Simulation summary

- Ag3Li in No. 139, (100) surface: DFT (r2SCAN) surface energy per unit area 0.91 J m⁻²
- La2Sr3Te10 in No. 139, (001) surface: r²SCAN+rVV10 surface energy per unit area 0.35 J m⁻²
- Ga4Te3Se3 in No. 1, (210) surface: r²SCAN+rVV10 (remark: may be polar) surface energy per unit area 0.50 J m⁻²
- SiC in No. 61, (001) surface: DFT (r2SCAN) surface energy per unit area 1.81 J m⁻²; vs experiment: SiC (hexagonal, P63mc): mean surface energy = 3 J/m²
- LaN in R3m, (12-32) surface: r²SCAN+rVV10 surface energy per unit area 1.13 J m⁻²
- Te4S in No. 5, (310) surface: r²SCAN+rVV10 surface energy per unit area 0.26 J m⁻²
- Au3Cs2 in No. 71, (011) surface: r²SCAN+rVV10 surface energy per unit area 0.43 J m⁻²
- PtFeSb6 in No. 12, (001) surface, non-spin-polarized: DFT (r2SCAN) surface energy per unit area 0.88 J m⁻²
- AlW3 in No. 225, (211) surface: DFT (r2SCAN) surface energy per unit area 2.83 J m⁻²
- Sc2GaAl in Fm-3m, (310) surface: r²SCAN+rVV10 surface energy per unit area 1.59 J m⁻²
- Ba6N2Se3 in No. 167, (11-20) surface: DFT (r2SCAN) surface energy per unit area 0.47 J m⁻²
- BeS2 in No. 205, (210) surface: DFT (r2SCAN) surface energy per unit area 0.17 J m⁻²